DFT results

zircon-type YAsO₄, temperature: 300
functional: Boltzmann equation in r²SCAN
average κ_L at 300 K (BTE, r2SCAN): 13.28 W/m·K
minimum principal component of κ_ph(300 K) from the BTE at the r²SCAN level: 11.09 W/m·K
lattice thermal conductivity anisotropy ratio κ_max/κ_min at 300 K (BTE, r2SCAN): 1.59
mean ratio of phonon line width to phonon frequency at 300 K (DFT-BTE, r2SCAN): 1.22 %
relative coherence contribution to the lattice thermal conductivity at 300 K (BTE, r2SCAN): 3.27 %

K₂GaAlSn₄ (P2₁, No. 4), temperature: 300
functional: Boltzmann equation in r²SCAN
average κ_L at 300 K (BTE, r2SCAN): 1.23 W/m·K
minimum principal component of κ_ph(300 K) from the BTE at the r²SCAN level: 1.06 W/m·K
lattice thermal conductivity anisotropy ratio κ_max/κ_min at 300 K (BTE, r2SCAN): 1.26
mean ratio of phonon line width to phonon frequency at 300 K (DFT-BTE, r2SCAN): 2.58 %
relative coherence contribution to the lattice thermal conductivity at 300 K (BTE, r2SCAN): 10.50 %

CaPb₄Te₅ (I4/m, No. 87), temperature: 300
functional: Boltzmann equation in r²SCAN+rVV10
average κ_L at 300 K (BTE, r2SCAN): 1.43 W/m·K
minimum principal component of κ_ph(300 K) from the BTE at the r²SCAN level: 1.30 W/m·K
lattice thermal conductivity anisotropy ratio κ_max/κ_min at 300 K (BTE, r2SCAN): 1.30
mean ratio of phonon line width to phonon frequency at 300 K (DFT-BTE, r2SCAN): 4.04 %
relative coherence contribution to the lattice thermal conductivity at 300 K (BTE, r2SCAN): 13.29 %

Li₃La₂BiTe₂O₁₂ (I4₁22, No. 98), temperature: 300
functional: Boltzmann equation in r²SCAN
average κ_L at 300 K (BTE, r2SCAN): 1.17 W/m·K
minimum principal component of κ_ph(300 K) from the BTE at the r²SCAN level: 1.13 W/m·K
lattice thermal conductivity anisotropy ratio κ_max/κ_min at 300 K (BTE, r2SCAN): 1.09
average frequency-normalised phonon broadening at 300 K at the r2SCAN level: 4.1 %
wave-like tunneling fraction of the lattice thermal conductivity at 300 K calculated with r2SCAN: 57 %

ScGeAsTe₄ (Pnma, No. 62), temperature: 300
functional: Boltzmann equation in r²SCAN
average κ_L at 300 K (BTE, r2SCAN): 1.38 W/m·K
minimum principal component of κ_ph(300 K) from the BTE at the r²SCAN level: 0.75 W/m·K
lattice thermal conductivity anisotropy ratio κ_max/κ_min at 300 K (BTE, r2SCAN): 3.16
mean ratio of phonon line width to phonon frequency at 300 K (DFT-BTE, r2SCAN): 1.82 %
relative coherence contribution to the lattice thermal conductivity at 300 K (BTE, r2SCAN): 11.55 %

ordered Mg₀.₅Zn₀.₅O (P3m1, No. 156), temperature: 300, grain: 20
functional: Boltzmann equation in r²SCAN
average κ_L at 300 K (BTE, r2SCAN): 45.83 W/m·K
minimum principal component of κ_ph(300 K) from the BTE at the r²SCAN level: 35.41 W/m·K
lattice thermal conductivity anisotropy ratio κ_max/κ_min at 300 K (BTE, r2SCAN): 1.44
mean ratio of phonon line width to phonon frequency at 300 K (DFT-BTE, r2SCAN): 0.86 %
relative coherence contribution to the lattice thermal conductivity at 300 K (BTE, r2SCAN): 0.24 %
average lattice thermal conductivity at 300 K for a grain size of 20 nm (r2SCAN): 12.4 W/m·K

InGaTeSe (R3m, No. 160), temperature: 300
functional: Boltzmann equation in r²SCAN+rVV10
average κ_L at 300 K (BTE, r2SCAN): 8.66 W/m·K
minimum principal component of κ_ph(300 K) from the BTE at the r²SCAN level: 1.51 W/m·K
lattice thermal conductivity anisotropy ratio κ_max/κ_min at 300 K (BTE, r2SCAN): 8.09
mean ratio of phonon line width to phonon frequency at 300 K (DFT-BTE, r2SCAN): 0.86 %
relative coherence contribution to the lattice thermal conductivity at 300 K (BTE, r2SCAN): 0.36 %

BeO (F-43m), temperature: 300, grain: 20
functional: Boltzmann equation in r²SCAN+rVV10
average κ_L at 300 K (BTE, r2SCAN): 470.58 W/m·K
minimum principal component of κ_ph(300 K) from the BTE at the r²SCAN level: 470.58 W/m·K
lattice thermal conductivity anisotropy ratio κ_max/κ_min at 300 K (BTE, r2SCAN): 1.00
mean ratio of phonon line width to phonon frequency at 300 K (DFT-BTE, r2SCAN): 0.20 %
relative coherence contribution to the lattice thermal conductivity at 300 K (BTE, r2SCAN): 0.00 %
r²SCAN+rVV10 κ_l,avg at T = 300 K and grain size d = 20 nm: 65.7 W/m·K
experiment: BeO (wurtzite, P63mc): thermal conductivity = 250 W/(m K) (ceramic)

ThZr6Ni7In3PbBi3 (R3), temperature: 300
functional: Boltzmann equation in r²SCAN+rVV10
average κ_L at 300 K (BTE, r2SCAN): 5.62 W/m·K
minimum principal component of κ_ph(300 K) from the BTE at the r²SCAN level: 5.57 W/m·K
lattice thermal conductivity anisotropy ratio κ_max/κ_min at 300 K (BTE, r2SCAN): 1.03
mean ratio of phonon line width to phonon frequency at 300 K (DFT-BTE, r2SCAN): 0.65 %

ordered Sc₀.₂Al₀.₈N (R3m, No. 160), temperature: 300, grain: 20
functional: Boltzmann equation in r²SCAN
average κ_L at 300 K (BTE, r2SCAN): 99.38 W/m·K
minimum principal component of κ_ph(300 K) from the BTE at the r²SCAN level: 38.00 W/m·K
lattice thermal conductivity anisotropy ratio κ_max/κ_min at 300 K (BTE, r2SCAN): 3.42
mean ratio of phonon line width to phonon frequency at 300 K (DFT-BTE, r2SCAN): 0.30 %
relative coherence contribution to the lattice thermal conductivity at 300 K (BTE, r2SCAN): 0.00 %
average lattice thermal conductivity at 300 K for a grain size of 20 nm (r2SCAN): 22.8 W/m·K

ordered BeTe₀.₅Se₀.₅ (P-4m2, No. 115), temperature: 300
functional: Boltzmann equation in r²SCAN+rVV10
average κ_L at 300 K (BTE, r2SCAN): 49.76 W/m·K
minimum over directions of the lattice thermal conductivity (LTC) at 300 K using r²SCAN with a dispersion correction: 41.3 W/m·K
lattice thermal conductivity anisotropy ratio κ_max/κ_min at 300 K (BTE, r2SCAN): 1.31
mean ratio of phonon line width to phonon frequency at 300 K (DFT-BTE, r2SCAN): 0.29 %
relative coherence contribution to the lattice thermal conductivity at 300 K (BTE, r2SCAN): 0.10 %

YSc₂Au₃Sb₄ (I-42d, No. 122), temperature: 300
functional: Boltzmann equation in r²SCAN+rVV10
average κ_L at 300 K (BTE, r2SCAN): 1.03 W/m·K
minimum principal component of κ_ph(300 K) from the BTE at the r²SCAN level: 1.01 W/m·K
lattice thermal conductivity anisotropy ratio κ_max/κ_min at 300 K (BTE, r2SCAN): 1.04
mean ratio of phonon line width to phonon frequency at 300 K (DFT-BTE, r2SCAN): 2.20 %
relative coherence contribution to the lattice thermal conductivity at 300 K (BTE, r2SCAN): 15.00 %

Li₂CuVSe₂S₂ (Cmm2, No. 35), temperature: 300
functional: Boltzmann equation in r²SCAN
average κ_L at 300 K (BTE, r2SCAN): 4.99 W/m·K
κ_lat along the lowest-conductivity axis (T = 300 K, r²SCAN): 2.42 W/m·K
κ_L,max/κ_L,min (r2SCAN, 300 K): 4
average frequency-normalised phonon broadening at 300 K at the r2SCAN level: 2.5 %
relative coherence contribution to the lattice thermal conductivity at 300 K (BTE, r2SCAN): 1.35 %

Ru₂InGa₄Al (Pnnm, No. 58), temperature: 300
functional: Boltzmann equation in r²SCAN
average κ_L at 300 K (BTE, r2SCAN): 2.49 W/m·K
minimum principal component of κ_ph(300 K) from the BTE at the r²SCAN level: 2.36 W/m·K
lattice thermal conductivity anisotropy ratio κ_max/κ_min at 300 K (BTE, r2SCAN): 1.15
mean ratio of phonon line width to phonon frequency at 300 K (DFT-BTE, r2SCAN): 2.37 %
relative coherence contribution to the lattice thermal conductivity at 300 K (BTE, r2SCAN): 11.74 %

Al₂CS (P-3m1, No. 164), temperature: 300
functional: Boltzmann equation in r²SCAN+rVV10
average κ_L at 300 K (BTE, r2SCAN): 74.16 W/m·K
minimum over directions of the lattice thermal conductivity (LTC) at 300 K using r²SCAN with a dispersion correction: 3.79 W/m·K
lattice thermal conductivity anisotropy ratio κ_max/κ_min at 300 K (BTE, r2SCAN): 28.83
mean fractional phonon linewidth ⟨Γ/ω⟩ at T = 300 K from vdW-corrected r²SCAN: 0.5 %
relative coherence contribution to the lattice thermal conductivity at 300 K (BTE, r2SCAN): 0.11 %

ordered BeTe₀.₂₅S₀.₇₅ (I-42m, No. 121), temperature: 300
functional: Boltzmann equation in r²SCAN+rVV10
average κ_L at 300 K (BTE, r2SCAN): 40.16 W/m·K
minimum over directions of the lattice thermal conductivity (LTC) at 300 K using r²SCAN with a dispersion correction: 39.8 W/m·K
lattice thermal conductivity anisotropy ratio κ_max/κ_min at 300 K (BTE, r2SCAN): 1.01
mean ratio of phonon line width to phonon frequency at 300 K (DFT-BTE, r2SCAN): 0.35 %
relative coherence contribution to the lattice thermal conductivity at 300 K (BTE, r2SCAN): 0.33 %

LuOF (F-43m), temperature: 300, grain: 20
functional: Boltzmann equation in r²SCAN
average κ_L at 300 K (BTE, r2SCAN): 11.54 W/m·K
minimum principal component of κ_ph(300 K) from the BTE at the r²SCAN level: 11.54 W/m·K
lattice thermal conductivity anisotropy ratio κ_max/κ_min at 300 K (BTE, r2SCAN): 1.00
mean ratio of phonon line width to phonon frequency at 300 K (DFT-BTE, r2SCAN): 2.70 %
relative coherence contribution to the lattice thermal conductivity at 300 K (BTE, r2SCAN): 4.00 %
average lattice thermal conductivity at 300 K for a grain size of 20 nm (r2SCAN): 5.9 W/m·K

Ca₃Hg₃Sb₄ (I-43d, No. 220), temperature: 300
functional: Boltzmann equation in r²SCAN
average κ_L at 300 K (BTE, r2SCAN): 0.26 W/m·K
minimum principal component of κ_ph(300 K) from the BTE at the r²SCAN level: 0.26 W/m·K
lattice thermal conductivity anisotropy ratio κ_max/κ_min at 300 K (BTE, r2SCAN): 1.00
mean ratio of phonon line width to phonon frequency at 300 K (DFT-BTE, r2SCAN): 7.85 %
relative coherence contribution to the lattice thermal conductivity at 300 K (BTE, r2SCAN): 55.73 %

SrPt₂As₂ (Pbcn, No. 60), temperature: 300
functional: Boltzmann equation in r²SCAN
average κ_L at 300 K (BTE, r2SCAN): 6.26 W/m·K
minimum principal component of κ_ph(300 K) from the BTE at the r²SCAN level: 4.62 W/m·K
lattice thermal conductivity anisotropy ratio κ_max/κ_min at 300 K (BTE, r2SCAN): 1.71
mean ratio of phonon line width to phonon frequency at 300 K (DFT-BTE, r2SCAN): 0.77 %
relative coherence contribution to the lattice thermal conductivity at 300 K (BTE, r2SCAN): 2.01 %

ScGe2SbTe6 (R3), temperature: 300
functional: Boltzmann equation in r²SCAN+rVV10
average κ_L at 300 K (BTE, r2SCAN): 3.07 W/m·K
minimum principal component of κ_ph(300 K) from the BTE at the r²SCAN level: 1.02 W/m·K
lattice thermal conductivity anisotropy ratio κ_max/κ_min at 300 K (BTE, r2SCAN): 4.00
mean ratio of phonon line width to phonon frequency at 300 K (DFT-BTE, r2SCAN): 1.20 %
relative coherence contribution to the lattice thermal conductivity at 300 K (BTE, r2SCAN): 2.00 %

NaF (P6₃/mmc, No. 194), temperature: 300
functional: Boltzmann equation in r²SCAN
average κ_L at 300 K (BTE, r2SCAN): 8.81 W/m·K
minimum principal component of κ_ph(300 K) from the BTE at the r²SCAN level: 8.19 W/m·K
lattice thermal conductivity anisotropy ratio κ_max/κ_min at 300 K (BTE, r2SCAN): 1.11
mean ratio of phonon line width to phonon frequency at 300 K (DFT-BTE, r2SCAN): 3.09 %
relative coherence contribution to the lattice thermal conductivity at 300 K (BTE, r2SCAN): 3.99 %
experiment: NaF (Fm-3m): thermal conductivity = 10.5 W/(m K) (polycrystal, 273 K, pressed compact)

NaGeB₃ (R-3m, No. 166), temperature: 300
functional: Boltzmann equation in r²SCAN
average κ_L at 300 K (BTE, r2SCAN): 13.26 W/m·K
κ_lat along the lowest-conductivity axis (T = 300 K, r²SCAN): 9.20 W/m·K
lattice thermal conductivity anisotropy ratio κ_max/κ_min at 300 K (BTE, r2SCAN): 1.66
mean ratio of phonon line width to phonon frequency at 300 K (DFT-BTE, r2SCAN): 1.68 %
relative coherence contribution to the lattice thermal conductivity at 300 K (BTE, r2SCAN): 1.76 %

AlMoO4 (C2/m), temperature: 300
functional: Boltzmann equation in r²SCAN
average κ_L at 300 K (BTE, r2SCAN): 27.27 W/m·K
minimum principal component of κ_ph(300 K) from the BTE at the r²SCAN level: 17.04 W/m·K
lattice thermal conductivity anisotropy ratio κ_max/κ_min at 300 K (BTE, r2SCAN): 2.15
mean ratio of phonon line width to phonon frequency at 300 K (DFT-BTE, r2SCAN): 1.02 %
relative coherence contribution to the lattice thermal conductivity at 300 K (BTE, r2SCAN): 2.21 %

KLaSn₃Te₅ (R3m, No. 160), temperature: 300
functional: Boltzmann equation in r²SCAN+rVV10
average κ_L at 300 K (BTE, r2SCAN): 1.09 W/m·K
minimum principal component of κ_ph(300 K) from the BTE at the r²SCAN level: 0.73 W/m·K
lattice thermal conductivity anisotropy ratio κ_max/κ_min at 300 K (BTE, r2SCAN): 1.75
mean ratio of phonon line width to phonon frequency at 300 K (DFT-BTE, r2SCAN): 2.27 %
relative coherence contribution to the lattice thermal conductivity at 300 K (BTE, r2SCAN): 15.78 %